Simulation summary

| Formula | Case | Theory | Remark | Reaction energy of the ligand's uptake [eV] |
|---|---|---|---|---|
| amorphous Al2O3 at zero adsorbate coverage | reaction Al* + CF3COOH(g) → Al(CF3COO)* + H* (on O) at a top Al atom (originally bonded to 3 O), 1.11 nm² supercell | ωB97M-V//r2SCAN+rVV10 | not checked against measurements; one patch of a glass that a learned potential made | -2.84 |
| (01-12) surface of α-AlF3 at its pentacoordinate site | reaction AlH* + F* + SiH4(g) → AlH2* + SiH3F(g) at a top Al atom (originally bonded to 5 F), 1.92 nm² supercell | rev-vdW-DF2//r2SCAN+rVV10 | not checked against measurements; a state may be metastable | 1.04 |